DFT results

Al–As oxidation by H₂O₂(aq) in AlAs modeled as the Al(OH)₂(H₂O)-AsH₂ cluster, microsolvated by 3 additional H2O, c(etchant) = 1 mol/L, oxidation in multiple steps; ωB97M-V/C-PCM//B3LYP-D4 (remark: this method missed its lab check; the metal has fewer neighbors than in many solids, so may react far more easily than its film; the metal may hold too few waters; ωB97M-V's barriers on metals are below measured ones); free energy of activation ΔG_act (25 °C, max. rise from reactants or any prior minimum) 61.8 kJ mol⁻¹; log10 of the per-bond transition state theory rate in s⁻¹ at 25 °C in 1 M etchant 2.0
baddeleyite (ZrO₂), La-Ta pair (La(Zr)–Ta(Zr)), spin-1/2 center with charge +1 and roughly C1 symmetry; r2SCAN on HSE06 geometries (remark: a lower, rearranged state exists); combined contribution of all lanthanum atoms to the net spin magnetisation 0.02 electrons; combined contribution of all oxygen atoms to the net spin magnetisation 1.02 electrons; combined contribution of all tantalum atoms to the net spin magnetisation -0.02 electrons; combined contribution of all zirconium atoms to the net spin magnetisation -0.02 electrons
Cu_Ga with added H near the a-SiO₂/a-InGaZnO₄ interface, distance from interface 1 into the amorphous InGaZnO₄: 2.8 Å; r²SCAN (remark: one site in one model; not checked against measurements); H binding energy relative to interstitial H 6.0 Å into a-InGaZnO₄, positive if bound, EF at the VBM of a-InGaZnO₄ 0.00 eV
W(110)-(2×1)-O surface, 0.5 ML O in threefold hollows, band of the torsion of CH3 bonded to N (mixed with the W-N stretch of N bonded to two C and two W; one mode per cell) at the reacting site after the step SiMe3(NMe2) → SiMe3* + NMe2*, in-plane cell area of 1.1 nm²; GGA-PBEsol (remark: such values missed their lab check in r2SCAN+rVV10; the product may have lower forms; less sure, as it couples to atoms that were held); ν̃_harm 351 cm-1
a single Ta adatom on Zn(0001); RPBE (remark: the same calculation in r2SCAN+rVV10 missed its lab check on metal adatoms); adatom adsorption energy, E_ads = E(slab+atom) − E(slab) − E(atom) -3.605 eV
bare tetragonal SrTiO3(001), TiO2-ended, ordered monolayer of the phosphonic acid C8H19O3P (R-PO(OH)2 → RPO3H* + H*, R = octyl, H* on a surface anion), coverage 3.3 molecules nm⁻², 1 per surface cell; rev-vdW-DF2; number of tail bonds in the gauche conformation 0 per cell; mean number of adsorbate–substrate bonds 2 per molecule; average adsorbate–substrate bond length d(O–Ti) 2.00 Å
In-Ga-O in the amorphous phase (In:Ga at. ratio 1:1), Ga atom (with a share of the trapped electrons; neighbours O at 1.87, 2.08 and 2.11 Å; nearest metal In at 2.96 Å; 3.32 Å from the defect) at an O vacancy holding one H (charge -1; as H on metal; the missing O was bonded to 3 In and 1 Ga; nearest metals Ga at 1.9 Å, In at 2.4 Å, In at 2.6 Å, In at 2.7 Å and In at 3.1 Å); r²SCAN (remark: such values missed their lab check; a learned potential made the glass; it may ionize in a larger cell; metals trap two of the electrons, and in HSE06 such forms are almost never as stable as charge +1; includes a lasting rearrangement of the glass); gallium-71 quadrupolar coupling C_Q -29.5 MHz; EFG tensor asymmetry 0.70
pre-reaction complex of the gas-phase ligand exchange Hf(C₂H₅)F₃ + Zn(C₂H₅)₂ → Hf(C₂H₅)₂F₂ + Zn(C₂H₅)F, multiplicity = 1; ωB97X-D3(BJ); entropy relative to the separated reactants at 298 K and 1 bar -185.8 J/(mol K); Hirshfeld group charge Q of the atoms originating from the first reactant -0.15 e
Ti₂AlN [P6₃/mmc, #194], vacancy-mediated Mg diffusion, occupying the Al lattice site, associated with a missing Al atom; RPBE on r2SCAN geometries (remark: the same calculation in r2SCAN missed its lab check; diffusion in real samples may be far faster); activation energy for diffusion including the vacancy formation energy relative to bulk aluminum 3.71 eV
HfZrO4 [Pc], Al on Hf's site next to interstitial H, polar orthorhombic phase, Hf and Zr in alternate (001) planes, charge -1, spin 1/2, about C1 symmetry, nucleus: Zr with 7 O at 2.06 to 2.48 Å, with the most spin; HSE (remark: hardly checked against measurements for such a metal; this charge is never the stable one; much of the isotropic part may be the PAW potential's error; the isotropic part is numerically unsure by about 3 MHz; the orbital term is left out, and may be large; the isotropic part lacks core polarization); zirconium-91 principal hyperfine coupling (smallest in magnitude) 39.0 MHz; intermediate-magnitude principal value of the ⁹¹Zr hyperfine tensor 84.6 MHz; ⁹¹Zr principal hyperfine coupling constant of largest magnitude 98.5 MHz
bare rutile SnO2(110), C atom (in C5HF6O2; bonded to O and 2 C; one of 2 alike) of reacted hexafluoroacetylacetone (enol) (split into C5HF6O2 (on Sn) and H (on O)), coverage 0.78 per nm²; r2SCAN on r2SCAN+rVV10 geometries (remark: other products may be lower); ground-state Bader charge of C 0.77 e; range of initial-state C 1s core-level shifts among like atoms (max − min) 0.06 eV
zinc-blende-type ZnO alloyed with Ce, with cation-site fractions of 4.17% Ce and 4.17% compensating vacancies, relaxed lattice parameters and positions (zero stress), one Zn₄₄Ce₂O₄₈ SQS, no configurational averaging; r²SCAN (remark: not checked against measurements); lattice parameter a 4.557 Å
hexagonal La₂O₃(0001) hydroxylated to 10.0 OH groups/nm², surface O atom (bonded to H and 3 La; 0.3 Å below the adsorbate-free surface's top heavy atom; one of 2 alike) beside reacted SiCl4 (split into Cl3Si (on O) and Cl (on La)), surface coverage 0.83 nm⁻²; PBEsol ΔSCF on r2SCAN+rVV10 geometries (remark: its lab check passed, but had no case like this; one of several forms of this termination; the surface is metastable, as it has a lower form; other products may be lower; a little less sure, as it converged slowly); O 1s binding energy (referenced to the vacuum level of the adsorbate-free surface, calibrated to one measured line) 534.24 eV
4H-SiC, Pt replacing Si (Pt(Si)), 4H polytype, charge 0, spin 1, on the hexagonal site of Si, about Cs symmetry, nucleus: Pt with 4 C at 2.03 to 2.09 Å, part of the defect and with the most spin; HSE (remark: transition-metal guests' couplings missed their lab check; the ground state is unsure; the orbital term is left out, and may be large); anisotropic ¹⁹⁵Pt hyperfine coupling constant b (A∥ = a + 2b) -145 MHz
surface site with coordination number 5 on α-AlF₃(01-12), ligand transfer F* + SiCl4 → Cl* + SiFCl3, which hands Cl to a top Al atom (originally bonded to 5 F; already with 1 Cl in place of as many F), surface area of 1.92 nm² per cell; transition-state theory on HSE06-D3(BJ)//r2SCAN+rVV10 (remark: r2SCAN+rVV10 missed its lab check on barriers; other bonds change too; the barrier may be largely the molecule's release from another site); log10 of the rate in s⁻¹ at which a free site reacts over the barrier with the gas at 1 Torr, 150 °C -0.7; log10 of the rate in s⁻¹ at which a free site reacts over the barrier with the gas at 1 Torr, 250 °C -0.5; log10 of the rate in s⁻¹ at which a free site reacts over the barrier with the gas at 1 Torr, 350 °C -0.4; log10(k/s⁻¹) from the adsorbed state at 150 °C 3.8; log10(k/s⁻¹) from the adsorbed state at 250 °C 5.3; log10(k/s⁻¹) from the adsorbed state at 350 °C 6.3
reaction OH* → H* + O* on Si-terminated IrSi(011) (axes b < a < c) precovered with 15.3 Si per nm², in-plane cell area 1.57 nm²; r2SCAN+rVV10//rev-vdW-DF2 (remark: the same calculation in rev-vdW-DF2 missed its lab check on clean surfaces' barriers; the surface itself rearranges; the barrier may be too high, as the path starts above the reactants' lowest state; the layer is metastable); reverse reaction barrier with respect to separately adsorbed products 1.77 eV
3C-GaP, Mn replacing Ga (Mn(Ga)), total magnetization (μB): 4 for q = 0, 5 for q = -1; DD-r2SCAN (remark: such values missed their lab check); PL band width W(0 K) for electron capture by the 0 state 0.12 eV; emission FWHM at 0 K for hole capture in charge state -1 0.11 eV
aqueous silicon–hydrogen bond oxidation in the SiH(SiH₃)(OH)–H cluster model of Si with H₂O₂ as the oxidizer, microsolvated by 3 additional H2O, c(etchant) = 1 mol/L, oxidation in multiple steps; LC-ωPBE-D3(BJ)/SMD//B3LYP-D4 (remark: this method missed its lab check); ΔGRC relative to isolated reactants (T = 25 °C) 26.5 kJ mol⁻¹; Gibbs free energy of the intermediate (adduct) relative to the separated reactants at 25 °C 78.1 kJ mol⁻¹; ΔG(25 °C) for separated reactants → TS2 (Si–H and O–O cleavage with H–O formation and H transfer) 140.1 kJ mol⁻¹; G_rel of the product complex (25 °C, reference: infinitely separated reactants) -424.8 kJ mol⁻¹
CCCHCC_ad on the CoAl(110) facet terminated by both Al and Co in the presence of 14.3 preadsorbed aluminum atoms per nm², in-plane cell area 0.91 nm²; RPBE//rev-vdW-DF2 (remark: the same calculation in rev-vdW-DF2 missed its lab check on clean surfaces; the surface itself rearranges); E_form using CH₄ gas and H₂ gas as references 9.07 eV; change in adsorbate binding energy from the clean surface (positive = weakened, negative = strengthened) 0.61 eV
cubic GaAs, Ti interstitial defect (Tiᵢ), charge +1, spin 3/2, about Td symmetry, nucleus: As with 4 Ga at 2.39 to 2.46 Å, 5.02 Å from the atom with the most spin, mean of 4 alike; HSE; CQ(⁷⁵As) 36.5 MHz; asymmetry parameter of the electric-field-gradient (EFG) tensor 0.00; atomic spin population (Voronoi partitioning) -0.004 electrons; s-projected spin magnetization within the atom's PAW sphere 0.001 electrons; PAW-sphere p spin population of the atom -0.004 electrons
ZnInGaO4 [R3m], Sc on In's site, ordered model, neutral; HSE06 (partly with r2SCAN force constants) + T-matrix (remark: not checked against measurements; the real, disordered material conducts heat much less well); lowest resonant phonon-scattering frequency, sharp or broad, from the scattering phase shifts 3.3 THz
CH₄ adsorbed on hydroxylated α-quartz SiO₂(10-10) (7.6 vicinal SiOH nm⁻²), coverage 0.76 × 10¹⁴ cm⁻², molecular state; ωB97M-V//r2SCAN+rVV10 (remark: the same calculation in r2SCAN+rVV10 missed its lab check); adsorption energy (negative if bound) -0.15 eV
gas-phase ligand exchange between SiHCl(CH₂CH₃)₂ and Zn(C₂H₅)₂ to form SiH(CH₂CH₃)₃ and Zn(C₂H₅)Cl; PW6B95-D3(BJ)//ωB97X-D3(BJ) (remark: not checked against measurements); heat of reaction ΔH at 298 K -60.0 kJ mol⁻¹
an N dangling bond (backed by three Ga) with S in place of the N near the interface of SiO2 on the polar faces of Al0.25Ga0.75N, 1.1 Å into the Al0.25Ga0.75N from interface 2, the N face, (000-1), of Al0.25Ga0.75N against SiO2; TASK (remark: one site in one model; a metastable level in HSE06; the carrier is trapped on other atoms nearby; the same calculation in HSE06 missed its lab check); defect transition level (+1/0) above EV of Al₀.₂₅Ga₀.₇₅N 0.03 eV